Task: estimate the r2SCAN, harmonic result for orthorhombic lanthanum yttrium oxide (Pnma).
Answer: r2SCAN-calculated lowest optical vibrational frequency at Γ (minus sign for imaginary modes) 64 cm-1, frequency of the top phonon branch at Γ at the r2SCAN level, ignoring LO-TO splitting 608 cm-1, r2SCAN frequency of the softest cell-doubling mode (imaginary shown as negative) -15 cm-1, phonon ω_min (r2SCAN, negative if imaginary, else 0) -15 cm-1 and highest lattice vibrational frequency from the r2SCAN meta-GGA 612 cm-1